Calculated properties

According to r2SCAN on a learned potential's geometries, an extra S atom in amorphous WN (mean over cells) (remark: an unconverged hop may be higher; a learned potential made the glass) has a mean hop length along the easiest endless path of 1.1 Å.